1. LaNi₄Sn₁₂ [Im3̄]: r2SCAN ηQ(Sn) 0.90
2. Sc2GaAl [P4/mmm]: r2SCAN ηQ(Al) 0.00, Al quadrupolar coupling constant CQ (absolute value) 0.144 MHz, highest Al NQR frequency 0.043 MHz